According to r²SCAN ΔSCF on r²SCAN+rVV10 geometries, an N atom (in C6H18N3Si; bonded to 2 C and Si; one of 2 alike) of the adsorbed product of the step O-H* + SiH(NMe2)3 → O-Si(NMe2)3* + H2 on α-cristobalite SiO2(101) with 4.9 Q³ silanols/nm² (coverage 0.61 per nm²) (remark: its lab check passed, but had no case like this; the product may have lower forms) has a core-level N 1s binding energy (from the vacuum level of the adsorbate-free surface, calibrated to one measured line) of 403.98 eV.